DFT results

When RuNi2Al3 (P4/mmm) is calculated with DFT-HSE06, the lowest zone-center optical phonon frequency (negative if imaginary) is 130.4 1/cm.
We ran DFT-PBEsol on MoNb2O8 (P1) (+2.4% biaxial strain in (001), no Poisson relaxation) and found that its lowest zone-center optical phonon frequency (negative if imaginary) is 65.57 1/cm, its average high-frequency dielectric constant is 5.129 and its static refractive index n(0) averaged over directions is 2.265.
When Zn2Zr7HfMg2 (I4mm) (+1% [001] uniaxial strain) is calculated with DFT-r2SCAN, the lowest zone-center optical phonon frequency (negative if imaginary) is 75.79 1/cm.
When SnCu2Te3 (Imm2) (pressurized to 3 GPa) is calculated with DFT-r2SCAN, the lowest zone-center optical phonon frequency (negative if imaginary) is 43.80 1/cm.
When AgLaO3 (Ama2) is calculated with DFT-PBEsol, the lowest zone-center optical phonon frequency (negative if imaginary) is 99.94 1/cm, the average high-frequency dielectric constant is 6.614 and the static refractive index n(0) averaged over directions is 2.572.
We ran DFT-PBEsol on In6N3PAs2 (P31m) and found that its lowest zone-center optical phonon frequency (negative if imaginary) is 50.26 1/cm.
We ran DFT-HSE06 on ZrY2N3 (P-3m1) and found that its lowest zone-center optical phonon frequency (negative if imaginary) is 134.3 1/cm.
When CuRbC2 (P4/mmm) is calculated with SG4, the lowest zone-center optical phonon frequency (negative if imaginary) is 38.51 1/cm, the average high-frequency dielectric constant is 3.705, the static refractive index n(0) averaged over directions is 1.925 and the n_e − n_o is 0.742.
We ran DFT-HSE06 on Ir2FeTa (I-4m2) (remark: not the ground state) and found that its lowest zone-center optical phonon frequency (negative if imaginary) is 108.5 1/cm.
When AuMoZrHf (F-43m) is calculated with BEEF-vdW, the lowest zone-center optical phonon frequency (negative if imaginary) is 116.3 1/cm.
We ran DFT-PBEsol on KGeSb (P6_3mc) and found that its lowest zone-center optical phonon frequency (negative if imaginary) is 34.98 1/cm.
When B3PAsSb (P3m1) (pressurized to 2 GPa) is calculated with N12, the lowest zone-center optical phonon frequency (negative if imaginary) is 104.5 1/cm.
We ran DFT-PBEsol on ScCsSe2 (R-3m) and found that its lowest zone-center optical phonon frequency (negative if imaginary) is 61.98 1/cm, its average high-frequency dielectric constant is 6.963 and its static refractive index n(0) averaged over directions is 2.639.
When ScSbO4 (Cmmm) (-0.8% uniaxial strain along [010]) is calculated with DFT-r2SCAN, the lowest zone-center optical phonon frequency (negative if imaginary) is 119.9 1/cm, the average κ_L at 300 K is 37.59 W/(m·K) and the orientation-averaged phonon thermal conductivity at 300 K for isotopically pure material is 37.82 W/(m·K).
We ran DFT-PBEsol on LaCaBa10 (I4/mmm) (under biaxial strain of -1% in the (100) plane) and found that its lowest zone-center optical phonon frequency (negative if imaginary) is 26.15 1/cm.
We ran DFT-HSE06 on CoCd4 (I4/m) and found that its lowest zone-center optical phonon frequency (negative if imaginary) is 59.79 1/cm.